Task: estimate the r²SCAN+rVV10 result for Cu2GeTeS2 (Imm2).
Answer: calculated density 5.27 g/cm^3, decomposition energy ΔEd (compound minus competing phases) 25 meV per atom and cohesive energy 3.79 eV atom⁻¹

Task: estimate the GGA-PBEsol result for Tb5SnTe4 (I4/m).
Answer: calculated density 8.30 g/cm^3, decomposition energy ΔEd (compound minus competing phases) 6 meV per atom and D(EF) 0.43 per eV per atom

As measured, Nb0.5Re0.5 (alloy, σ, P42/mnm) has a density of 14.4 g/cm³.
Q: What does r2SCAN meta-GGA give for ReNb (Cmmm)?
A: The calculated density is 14.37 g/cm^3, the decomposition energy ΔEd (compound minus competing phases) is 151 meV per atom, the cohesive energy is 7.19 eV atom⁻¹ and the D(EF) is 0.53 per eV per atom.

Q: What does r2SCAN meta-GGA give for NbTa2C2 (C2/c)?
A: The calculated density is 12.27 g/cm^3, the decomposition energy ΔEd (compound minus competing phases) is 52 meV per atom, the cohesive energy is 8.17 eV atom⁻¹ and the D(EF) is 0.33 per eV per atom.

When CaSe (Fm-3m) is measured, the density is 3.8 g/cm³ and the cohesive energy is 185 kcal/mol (six-coordinate structure).
Task: estimate the r2SCAN meta-GGA result for rock-salt CaSe (Fm-3m).
Answer: calculated density 3.79 g/cm^3, decomposition energy ΔEd (compound minus competing phases) -388 meV per atom and cohesive energy 4.64 eV atom⁻¹

In the lab, Hf2Si (I4/mcm) shows a density of 11.7 g/cm³ (tetragonal, calculated from lattice constants).
Task: estimate the DFT-LDA result for Hf2Si (I4/mcm).
Answer: calculated density 12.05 g/cm^3, decomposition energy ΔEd (compound minus competing phases) -63 meV per atom and D(EF) 0.41 per eV per atom

Task: estimate the r2SCAN meta-GGA result for MoPt15Se16 (Fmm2).
Answer: calculated density 10.20 g/cm^3, decomposition energy ΔEd (compound minus competing phases) 93 meV per atom and cohesive energy 4.43 eV atom⁻¹

Task: estimate the r2SCAN meta-GGA result for AlCoFe3 (R-3m).
Answer: calculated density 7.16 g/cm^3, decomposition energy ΔEd (compound minus competing phases) 24 meV per atom, cohesive energy 4.68 eV atom⁻¹ and D(EF) 0.64 per eV per atom

Q: What does r2SCAN meta-GGA give for BeCd3S4 (I-42m)?
A: The calculated density is 4.47 g/cm^3, the decomposition energy ΔEd (compound minus competing phases) is 32 meV per atom and the cohesive energy is 3.23 eV atom⁻¹.

Task: estimate the r²SCAN+U result for InV3O9 (C2/c).
Answer: calculated density 3.14 g/cm^3 and decomposition energy ΔEd (compound minus competing phases) 3 meV per atom

Q: What does r2SCAN meta-GGA give for BeCo2Si (Fm-3m)?
A: The calculated density is 6.85 g/cm^3, the decomposition energy ΔEd (compound minus competing phases) is -53 meV per atom, the cohesive energy is 4.98 eV atom⁻¹ and the D(EF) is 0.28 per eV per atom.

Q: What does r2SCAN meta-GGA give for CdZn4O5 (Cmc21)?
A: The calculated density is 6.00 g/cm^3, the decomposition energy ΔEd (compound minus competing phases) is 20 meV per atom and the cohesive energy is 3.66 eV atom⁻¹.

Task: estimate the r²SCAN+rVV10 result for MgCa3Te4 (Cmmm).
Answer: calculated density 4.46 g/cm^3, decomposition energy ΔEd (compound minus competing phases) 30 meV per atom and cohesive energy 3.98 eV atom⁻¹

When Na2O (Fm-3m) is measured, the density is 2.395 g/cm³ and the cohesive energy is 210.3 kcal/mol, or 3.04 eV per atom (experimental atomization energy per formula unit).
Task: estimate the r2SCAN meta-GGA result for Na2O (Fm-3m).
Answer: calculated density 2.48 g/cm^3 and cohesive energy 3.02 eV atom⁻¹

Q: What does r2SCAN meta-GGA give for BiCuSr (P63/mmc)?
A: The calculated density is 7.20 g/cm^3, the decomposition energy ΔEd (compound minus competing phases) is 36 meV per atom, the cohesive energy is 3.30 eV atom⁻¹ and the D(EF) is 0.01 per eV per atom.

Q: What does r²SCAN+rVV10 give for double perovskite Ca3TeO6?
A: The calculated density is 4.44 g/cm^3, the decomposition energy ΔEd (compound minus competing phases) is -75 meV per atom and the cohesive energy is 5.31 eV atom⁻¹.

Task: estimate the r2SCAN meta-GGA result for ZnNi3Ho4 (Pmm2).
Answer: calculated density 9.35 g/cm^3, decomposition energy ΔEd (compound minus competing phases) 13 meV per atom and D(EF) 0.60 per eV per atom

In the lab, ZrMo2O8 (monoclinic, C2/c) shows a density of 4.771 g/cm³ (powder, X-ray density, X-ray diffraction).
Q: What does r2SCAN meta-GGA give for ZrMo2O8 (P-3m1)?
A: The calculated density is 3.71 g/cm^3, the decomposition energy ΔEd (compound minus competing phases) is 6 meV per atom and the cohesive energy is 6.14 eV atom⁻¹.

Q: What does r2SCAN meta-GGA give for Zn2LiRbO3 (P42/mnm)?
A: The calculated density is 4.96 g/cm^3, the decomposition energy ΔEd (compound minus competing phases) is -14 meV per atom and the cohesive energy is 3.65 eV atom⁻¹.

As measured, Fe (Fm-3m) has a density of 7.65 g/cm³ (γ, fcc, high-temperature phase).
Q: What does r2SCAN meta-GGA give for fcc Fe (Fm-3m)?
A: The calculated density is 7.65 g/cm^3, the decomposition energy ΔEd (compound minus competing phases) is 101 meV per atom and the D(EF) is 0.76 per eV per atom.

Q: What does r2SCAN meta-GGA give for SnNi7P2 (I4/mmm)?
A: The calculated density is 8.17 g/cm^3, the decomposition energy ΔEd (compound minus competing phases) is 6 meV per atom, the cohesive energy is 4.67 eV atom⁻¹ and the D(EF) is 0.58 per eV per atom.

Q: What does r2SCAN meta-GGA give for Nb2TiZnO8 (C2/c)?
A: The calculated density is 5.35 g/cm^3, the decomposition energy ΔEd (compound minus competing phases) is 5 meV per atom and the cohesive energy is 6.27 eV atom⁻¹.

Task: estimate the r2SCAN meta-GGA result for WTaB2 (Amm2).
Answer: calculated density 14.92 g/cm^3, decomposition energy ΔEd (compound minus competing phases) -7 meV per atom, cohesive energy 7.69 eV atom⁻¹ and D(EF) 0.33 per eV per atom

Q: What does r²SCAN+rVV10 give for AgCuCa2 (Amm2)?
A: The calculated density is 4.20 g/cm^3, the decomposition energy ΔEd (compound minus competing phases) is 25 meV per atom, the cohesive energy is 3.10 eV atom⁻¹ and the D(EF) is 0.56 per eV per atom.